Computed values

the reaction CH3OH* → CH3O* + H* on Ru(10-15) precovered with 1.8 (EtCp) per nm², 1.69 nm² cell | harmonic transition-state theory on r²SCAN+rVV10//rev-vdW-DF2 (remark: the same calculation in rev-vdW-DF2 missed its lab check on clean surfaces' barriers) | log10 of the forward rate constant in s⁻¹ (200 °C) 9.6 | log10 of the forward rate constant in s⁻¹ (300 °C) 10.2 | log10 of the forward rate constant in s⁻¹ (400 °C) 10.6 | log10 of the backward rate constant in s⁻¹ (300 °C, per site at unit coverages) -1.1